According to DFT (r2SCAN), fluorite cadmium fluoride (Fm-3m, cubic) has a highest polar longitudinal frequency of 388 cm-1. Experiment gives it a zone-centre LO phonon of 380 cm⁻¹ (fluorite, 298 K). According to r2SCAN+rVV10, CsPr₂Ag₃Te₅ (Cmcm, orthorhombic) has a mean on site force constant (Cs) of 31 N/m, a mean on site force constant (Ag) of 42 N/m, a mean on site force constant (Pr) of 88 N/m and a mean on site force constant (Te) of 86 N/m. According to DFT (r2SCAN), CsCr₅Se₈ (C2/m, monoclinic) (at a temperature of 600 K) has a frequency below which heat is carried (50%) of 56 cm-1 and a frequency below which heat is carried (90%) of 120 cm-1. According to DFT (r2SCAN), Ca₂ZnSi₂O₇ (P-42₁m, tetragonal) has an elastic constant (C11) of 160 GPa, an elastic constant (C12) of 93.8 GPa, an elastic constant (C13) of 57.3 GPa, an elastic constant (C33) of 167 GPa, an elastic constant (C44) of 28.0 GPa and an elastic constant (C66) of 61.6 GPa. At the DFT (r2SCAN) level, Ca₂BiScO₆ (P2₁/c, monoclinic) shows a strongest infrared line of 539 cm-1, a strongest infrared line's intensity of 897 km/mol, a total infrared intensity of 9151 km/mol and a highest polar longitudinal frequency of 686 cm-1. According to DFT (r2SCAN), ThNiSn (F-43m, cubic) has an elastic constant (C11) of 227 GPa, an elastic constant (C12) of 44.6 GPa and an elastic constant (C44) of 36.1 GPa. According to DFT (r2SCAN), Ag₃CuF₈ (R-3m, rhombohedral) has a mean phonon frequency of 230 cm-1, a Debye temperature of the mean phonon frequency of 441 K, a widest phonon gap of 24 cm-1, a zero point energy of 42.8 meV/atom and an isochoric specific heat at 298 K of 0.492 J/(g K). At the DFT (r2SCAN) level, Pd₇Se₄ (P2₁2₁2, orthorhombic) shows a resistivity at 300 K (a) of 110 μΩ cm, a resistivity at 300 K (b) of 110 μΩ cm and a resistivity at 300 K (c) of 71 μΩ cm.